tetragonal Ni₂CoFe (space group P4mm)
functional: PET-OMat-S (machine-learned potential)
lowest optical phonon at the zone centre (negative if imaginary): 123.7 cm⁻¹

W3MoSi8 (space group Cmmm)
functional: PET-MAD-S 1.6 (machine-learned potential)
lowest optical phonon at the zone centre (negative if imaginary): 122.9 cm⁻¹

trigonal NbHfN₂ (space group P-3m1)
functional: PET-OMat-S (machine-learned potential)
lowest optical phonon at the zone centre (negative if imaginary): 96.08 cm⁻¹

orthorhombic MoWSSe₃ (space group Pmn2₁)
functional: PET-OMat-S+D3(BJ) (machine-learned potential)
lowest optical phonon at the zone centre (negative if imaginary): 23.89 cm⁻¹